Simulation summary

PBE0-D3(BJ)//ωB97X-D3(BJ) run on gas-phase dissociative ionization e⁻ + MoCl3(NEt2) → MoCl3⁺ + NEt2 + 2 e⁻ (remark: not checked against measurements) finished: thermodynamic threshold (T = 0 K) = 11.83 eV
transition-state theory with Eckart tunneling on ωB97M-V//ωB97X-D3(BJ) run on the gas-phase abstraction MoH2Cp2 + OH → MoHCp2 + H2O (remark: not checked against measurements; overstated, as the saddle lies below the reactants) finished: log10 P_rxn (per collision, T = 100 °C, high-pressure limit) = -0.4, log10 P_rxn (per collision, T = 200 °C, high-pressure limit) = -0.9, log10 P_rxn (per collision, T = 300 °C, high-pressure limit) = -1.3, log10 P_rxn (per collision, T = 400 °C, high-pressure limit) = -1.6
transition-state theory on rev-vdW-DF2//r2SCAN+rVV10 run on a-SiO2 with a surface OH coverage of 4.1 per nm², reaction O-H* + HfCl4 → O-HfCl3* + HCl at a full inhibitor layer of butyl(dimethylamino)dimethylsilane (bound by SiMe2(nBu)(NMe2) + H* → SiC6H15* + C2H7N; 2.1 per nm²), less one molecule per cell,, 10 Pa gas pressure, 1.45 nm² cell (remark: not checked against measurements; one patch of a glass that a learned potential made; the slab has a lower form; with estimated vibrations) finished: log10 of the net turnover frequency in s⁻¹ at 150 °C, neglecting competing reactions = 2.5, log10 of the net turnover frequency in s⁻¹ at 250 °C, neglecting competing reactions = 1.9, log10 of the net turnover frequency in s⁻¹ at 350 °C, neglecting competing reactions = 1.5
r2SCAN+rVV10 run on bare α-Al2O3(0001), band of the C-H stretch of CH3 bonded to N (the 2nd highest in wavenumber of 3 such; 2 modes per cell) at the reacting site after the step SiMe3(NMe2) → SiMe3* + NMe2*, 1.4 nm² cell (remark: such values missed their lab check in r2SCAN+rVV10; the product may have lower forms) finished: intensity-weighted mean harmonic frequency = 2925 1/cm, anharmonic vibrational frequency in the Morse approximation = 2795 1/cm, harmonic frequency with H replaced by D = 2152 1/cm
r2SCAN on HSE06 geometries run on ordered Hf0.5Zr0.5O2 (space group #7), point defect Si(Hf), polar orthorhombic phase, Hf and Zr in alternate (001) planes, charge +1, spin 1/2, about C1 symmetry, nucleus: O with 2 Hf at 2.08 to 2.16 Å, 1 Zr at 2.21 Å and 1 O at 2.31 Å, 2.31 Å from the atom with the most spin (remark: in a test radical the isotropic part was over 25% off the all-electron value) finished: ¹⁷O isotropic hyperfine coupling constant = -60.1 MHz, uniaxial hyperfine constant b of the oxygen-17 nucleus (A∥ = a + 2b) = -46.2 MHz
PBE0-D3(BJ)//ωB97X-D3(BJ) run on gas-phase DEA reaction SiCl3(NCO) + e⁻ → SiCl2(NCO) + Cl⁻ (remark: not checked against measurements) finished: thermodynamic threshold (T = 0 K) = 1.11 eV
r2SCAN+rVV10//rev-vdW-DF2 run on CH3C(N)NCH2 adsorbed on Cu(111) (remark: the same calculation in rev-vdW-DF2 missed its lab check) finished: formation energy relative to CH4(g), NH3(g) and H2(g) = 4.85 eV
r2SCAN+rVV10 run on H–Si(100)(2×1) with one Si–H bond per dimer atom, C atom (in C2H4O2; bonded to 2 O and C, and to Si of the surface) of reacted acetic acid (inserted into a surface Si-Si bond), adsorption density 0.85 nm⁻² (remark: other products may be lower) finished: minimum bond distance r_min(C–O) = 1.41 Å, maximum bond distance r_max(C–O) = 1.42 Å, length of the C–C bond = 1.52 Å, C–Si(surf) bond length = 1.96 Å, height along the surface normal, measured from the adsorbate-free slab's topmost heavy atom = 1.6 Å
PBEsol ΔSCF on r2SCAN+rVV10 geometries run on bare TiN(100), C atom (bonded to 3 H and Al, and to Ti of the surface; one of 2 alike) of intact adsorbed AlMe3, coverage 0.86 per nm² (remark: its lab check passed, but had no case like this; the hole is probably overscreened in this small cell) finished: E_B(C 1s) (E_F = 0, calibrated to one experimental line) = 284.38 eV
optB86b-vdW run on 0°-aligned WSe2/WSe2 bilayer (bottom layer AbA, top layer BcB), P = 8 GPa along the layer normal, ABC notation starting at the bottom, uppercase for anion sites (remark: not checked against measurements) finished: electrostatic potential step Δφ across the slab (vacuum above minus below) = -127.9 mV, rigid-layer shear mode frequency = 29.0 1/cm, layer-breathing phonon frequency with the layers treated as rigid = 51.1 1/cm, energy difference between the two topmost valence bands at K = 162 meV, V_top − V_bottom (mean electrostatic potential at each layer's atoms) = -124.1 mV
DFT (r2SCAN) run on ZrO2 (space group #29), point defect Cl(O), Wyckoff 4a site, coordinated by 3 Zr and 1 O, mean neighbour distance 2.23 Å finished: Bader charge of the Cl atom in charge state +1 = -0.68 e, Bader charge of the Cl atom in charge state -1 = -0.70 e
ωB97M-V//ωB97X-D3(BJ) run on gas-phase protolysis Ti(N(CH3)2)4 + HCOOH → Ti(N(CH3)2)3(HCOO) + HN(CH3)2 (remark: this method missed its lab check on transition metals' reaction enthalpies) finished: Δ_rH(298 K) = -82.5 kJ mol⁻¹, ΔG_r at 1 bar and 100 °C = -82.7 kJ mol⁻¹, ΔG_r at 1 bar and 200 °C = -83.2 kJ mol⁻¹, ΔG_r at 1 bar and 300 °C = -83.7 kJ mol⁻¹, ΔG_r at 1 bar and 400 °C = -84.3 kJ mol⁻¹
RPBE//rev-vdW-DF2 run on an adlayer of atomic Br on Si-terminated NbSi2(10-12), 1.53 nm² cell (remark: not checked against measurements; the surface itself rearranges; may be far too high, as forms that rebuild the surface were set aside) finished: adlayer formation energy per adsorbate at 10.4/nm², with gas-phase Br2 as the reference state = -0.80 eV
HSE06 on r2SCAN+rVV10 geometries run on 2H-stacked WSe2 (P63/mmc) in which tantalum substitutes for 4.17% of the tungsten atoms (impurity density 6.7×10²⁰ cm⁻³), layered bulk, periodic dopants (q = 0), undoped r2SCAN+rVV10 cell, w/o SOC (remark: this method missed its lab check; the sampled k-points may miss some valleys) finished: Drude effective mass of the pure host with as many valence-band holes on a homogeneous negative background = 0.757 m_0, unscreened plasma frequency ħω_p (undoped host, same hole density, compensating jellium) = 1.11 eV
harmonic transition-state theory on rev-vdW-DF2 run on SiHN(CH3)2* → N(CH3)2* + SiH* over the Si-terminated (011) facet of RhSi (MnP-type structure, b < a < c) (remark: this method missed its lab check on barriers) finished: log₁₀ of the forward rate constant k_f (s⁻¹) at 200 °C = 8.1, log₁₀ of the forward rate constant k_f (s⁻¹) at 300 °C = 9.1, log₁₀ of the forward rate constant k_f (s⁻¹) at 400 °C = 9.8, base-10 logarithm of the per-site reverse rate constant in s⁻¹ at 300 °C and unit coverages = 12.0
binary-encounter-Bethe (BEB) theory on Hartree-Fock orbitals with an ωB97M-V threshold run on gaseous SiBrI2, name: bromodiiodosilyl radical (remark: not checked against measurements) finished: total electron-impact ionization cross section at 10 eV = 0.295 Å², total electron-impact ionization cross section at 12 eV = 1.49 Å², total electron-impact ionization cross section at 15 eV = 4.61 Å², total electron-impact ionization cross section at 20 eV = 9.13 Å², total electron-impact ionization cross section at 30 eV = 14.1 Å², total electron-impact ionization cross section at 50 eV = 17.0 Å²
rev-vdW-DF2 run on the reaction CHNH* → HCN* + H* on Si-terminated TiSi(210) (axes b < c < a) (remark: this method missed its lab check) finished: reaction barrier measured from the adsorbed reactant = 1.25 eV
r2SCAN+rVV10 run on Ni single atom on a free-standing 1H-MoTe2 monolayer with a single O-for-Te substitution in the top Te layer, at the site where it settles coming from above, 63 atoms per repeat unit of the sheet finished: HOMO energy relative to the vacuum level on the atom's side = -5.07 eV, lowest unoccupied eigenvalue aligned to the electrostatic vacuum potential on the atom's side = -4.05 eV
HSE06 at r2SCAN's lattice run on HfSiO4 (space group #141), H(i)-V(O), charge -3, C1 symmetry, local vibrational mode: the highest of 2, mainly a stretch of Hf-H finished: harmonic vibrational frequency = 1709 1/cm
ωB97M-V//ωB97X-D3(BJ) run on gas-phase dissociation Ti(NMe2)2(OH)2⁻ → Ti(NMe2)(OH)2 + NMe2⁻ (remark: not checked against measurements) finished: dissociation energy at 0 K = 2.93 eV
DD-RSH-CAM run on ordered inverse spinel Zn2SnO4 (space group #91), point defect Ga(Zn), 4a site, CN = 6 (O), d_avg = 2.13 Å (remark: a further charge may be stable; this method missed its lab check) finished: most positive stable charge state = 1 e, lowest stable charge state q = 0.00 e
r2SCAN ΔSCF on r2SCAN+rVV10 geometries run on uncovered (0001) face of ruthenium, C atom (in C8H20N2Si; bonded to 3 H and C; C-C 1.53 Å; one of 3 alike) of reacted SiH2(NHtBu)2 (split into C8H21N2Si (on Ru) and H (on Ru)), adsorption density 0.63 nm⁻² (remark: not checked against measurements; other products may be lower; a charge-transfer final state, so the main line may lie higher) finished: core-level C 1s binding-energy shift (relative to C bonded to 3 H and C in gaseous SiH2(NHtBu)2, after adding the adsorbate-free surface's work function) = -0.36 eV, final-state (screening) part of the C 1s shift (relative to C bonded to 3 H and C in gaseous SiH2(NHtBu)2, after adding the adsorbate-free surface's work function) = -1.52 eV
r2SCAN+rVV10 run on HCl-covered InP(110) (4.1 HCl/nm², initially bare), 1.47 nm² surface cell (remark: from a provisional projection) finished: back-bond strength as mean ICOHP before modification, P–In bonds that stay intact at surface P bonding to 1 added H = -4.80 eV, average P-In back-bond ICOHP after surface modification (unbroken bonds, surface P with 1 added H) = -4.46 eV
HSE06-D3(BJ)//r2SCAN+rVV10 run on otherwise clean GaN(10-10), strained by −3.0% in its plane, reaction NH3(g) + CH3* → NH2* + CH4(g) (exchange with a surface group; the molecule's H atom bonds to the surface group's C atom, and the rest of the molecule stays on the surface) at a surface Ga atom, a neighbouring N bears H, 1.24 nm² cell (remark: not checked against measurements) finished: adsorption energy of the reactant before it reacts (negative values mean binding) = -1.76 eV, reaction energy ΔE, separated reactants → separated products = -0.69 eV, reaction energy ΔE, separated reactants → adsorbed products (before desorption) = -0.99 eV, desorption energy E_des (gaseous product) = 0.30 eV